DFT results

formula	symmetry	method	a-axis refractive index at 589 nm	refractive index nb at 589 nm	refractive index nc at 589 nm
Nb2Pd3S8	Pbam	r²SCAN shifted to the HSE06 gap	3.95	3.69	4.34